Calculated properties

Calculations on RuIrO4 in I41md with OFR2 yield a DOS within ~0.4 eV of E_F of 0.483 states/eV per atom.